Formula, Symmetry, Theory, Result
InBiF6, "R-3, #148", r²SCAN, lowest optical phonon at the zone centre (negative if imaginary) 88.11 cm⁻¹; mean electronic relative permittivity 2.491; long-wavelength refractive index (mean over directions) 1.578; birefringence (extraordinary less ordinary index) 0.031
PtPdBa2Ge6, "Amm2, #38", MACE-MPA-0 (machine-learned potential), lowest optical phonon at the zone centre (negative if imaginary) 69.44 cm⁻¹
ZnGeSe2, "P3m1, #156", rev-vdW-DF2, lowest optical phonon at the zone centre (negative if imaginary) 45.18 cm⁻¹
VWRhAg, Pmmm, HSE12, lowest optical phonon at the zone centre (negative if imaginary) 80.24 cm⁻¹